formula, system, functional, remark, quadrupole coupling C_Q of ¹⁷O [MHz]
InGaZnO4 in the amorphous state, "O atom (bonded to 1 Ga and 2 Zn; 3.01 Å from the defect) at an O vacancy holding two H (charge 0; as two H on metals; the missing O was bonded to 1 In, 1 Ga and 1 Zn; nearest metals Ga at 1.8 Å, Zn at 2.2 Å, In at 2.3 Å, Zn at 2.8 Å and Ga at 3.6 Å)", LAK on r²SCAN geometries, such values missed their lab check; a learned potential made the glass; includes a lasting rearrangement of the glass, 4.22